inverse spinel zinc orthostannate [P4₁22], Sn-site Ba by r2SCAN => distance between Ba and its nearest neighbor O in the +3 charge state 2.49 Å, Ba off-site displacement, q = +3 1.13 Å, distance between Ba and its nearest neighbor O in the +1 charge state 2.37 Å, Ba off-site displacement, q = +1 1.58 Å, distance between Ba and its nearest neighbor O in the -1 charge state 2.35 Å, Ba off-site displacement, q = -1 0.51 Å
LiNbO3-type lithium tantalate, Ta-site Ba by DD-RSH-CAM => distance between Ba and its nearest neighbor O in the +3 charge state 2.51 Å, Ba off-site displacement, q = +3 0.39 Å, distance between Ba and its nearest neighbor O in the +1 charge state 2.41 Å, Ba off-site displacement, q = +1 0.47 Å, distance between Ba and its nearest neighbor O in the -1 charge state 2.39 Å, Ba off-site displacement, q = -1 0.63 Å
baddeleyite-type hafnium oxide, Hf-site Ba by DD-RSH-CAM (remark: this charge state isn't settled) => distance between Ba and its nearest neighbor O in the +4 charge state 2.37 Å, Ba off-site displacement, q = +4 0.62 Å